Simulation summary

* InCu3O2 in R-3m: DFT-PBEsol lattice parameter a 5.739 Å, c-axis lattice parameter 9.733 Å, density 6.055 g/cm³, mean nearest-neighbour distance 1.940 Å, min. internuclear distance 1.838 Å
* Ga3As2Sb in Cm, no. 8: DFT (r2SCAN) lattice parameter a 13.63 Å, lattice constant b 4.124 Å, c-axis lattice parameter 11.63 Å